* ZrSiO4 (I41/amd), (110) surface, 4.6 Å film: HSE06@PBE calculated E_gap 6.03 eV [experimental value: bulk ZrSiO4 (body-centred tetragonal, I41/amd): band gap 6.5 eV (approximate)]